First-principles data

| Formula | Case | Theory | Remark | Result |
|---|---|---|---|---|
| junction between Ga₀.₆₂₅In₀.₃₇₅As and In₀.₇₅Al₀.₂₅As₀.₀₆₂₅P₀.₉₃₇₅ grown on InP(001) | - | HSE06 with spin–orbit coupling | - | Ec(In₀.₇₅Al₀.₂₅As₀.₀₆₂₅P₀.₉₃₇₅) - Ec(In₀.₃₇₅Ga₀.₆₂₅As) 0.600 eV; Ev(In₀.₃₇₅Ga₀.₆₂₅As) - Ev(In₀.₇₅Al₀.₂₅As₀.₀₆₂₅P₀.₉₃₇₅) 0.510 eV; calculated bandgap of Ga0.625In0.375As 0.602 eV; calculated bandgap of In₀.₇₅Al₀.₂₅As₀.₀₆₂₅P₀.₉₃₇₅ 1.712 eV |
| I41/amd ZrSiO4(110) on Im-3m Fe(110) | - | r2SCAN+rVV10 | an idealized interface; this method failed its lab check | inverse areal capacitance of the interface with ions held fixed -1.6 m²/F; EOT adder in the frozen-ion approximation -0.5 angstrom |
| R3̄m RbNdS₂(0001)/P6₃/mmc WSe₂(0001) stack | - | r2SCAN+rVV10 with HSE06 band edges | 4f levels left out | Ev(RbNdS₂) - Ev(WSe₂) 0.77 eV; Ec(RbNdS₂) - Ec(WSe₂) 2.43 eV |
| La₃Ru/amorphous Al₂O₃ interface | - | r2SCAN with HSE06 band edges | a learned potential made the glass; doubtful | p-SBH 4.964 eV |
| monolayer SnSe2 on 1T-TaS2 | - | r2SCAN+rVV10 with HSE06 band edges | this method failed a lab check: a barrier's change between two contacts, against spectra | n-SBH 0.289 eV; p-SBH 1.146 eV |
| ZrSi/CdS(0001̄) Schottky junction | - | r2SCAN with HSE06 band edges | this method failed a lab check: a barrier's change between two contacts on one III–V crystal; this method failed a lab check: a barrier's change between two nitrides or other such compounds on Si or Ge | n-SBH 0.46 eV; p-SBH 1.71 eV |
| Fm3̄m CaF₂(111)/C2/c LaNbO₄(221̄) stack | - | r2SCAN+rVV10 with HSE06 band edges | - | Ev(CaF₂) - Ev(LaNbO₄) -2.44 eV; Ec(CaF₂) - Ec(LaNbO₄) 1.79 eV |
| C_N at the HfN(111)/GaN(0001) interface | areal density 2.85 × 10¹⁴ cm⁻² | r2SCAN | a lone dopant may differ; an idealized interface; this method failed its lab check on Si and Ge | energy change on moving the impurity from the main interface site to the N site in the bulk of GaN 1.90 eV; energy at the N site in the sixth atomic layer of GaN relative to the main interface site 1.74 eV; E(N site, 4th atomic layer of GaN) − E(main interface site) 1.55 eV; E(N site, 2nd GaN atomic layer) − E(main interface site) 1.11 eV; relative energy (substituting for N in atomic layer 3 of HfN, vs. main interface site) 0.00 eV; energy change on moving the impurity from the main interface site to the N site in the bulk of HfN -0.33 eV |